DFT results

We ran PBEsol+U+SOC on Fe2BiSbO8 (Immm) (remark: not the ground state; doubtful: it includes the strain energy of another functional's geometry) and found that its E_mix (ref. FeBiO₄ and FeSbO₄, both Cmmm) is 5.683 meV per atom.